PBEsol ΔSCF on r²SCAN+rVV10 geometries predicts that a surface Co atom (bonded to 9 Co, and to As of the adsorbate; 0.1 Å above the adsorbate-free surface's top heavy atom) beside intact adsorbed AsH3 on Co(0001) (clean surface) (surface concentration Γ = 1.19 nm⁻²) (remark: its lab check passed, but had no case like this; its calibration, in a metal, may not carry over; at best metastable, as a reacted form is lower; about the mean of a spin-split line) has a Co 2p3/2 core-level binding energy (CLBE, Fermi-level reference, aligned to one measured peak) of 778.29 eV.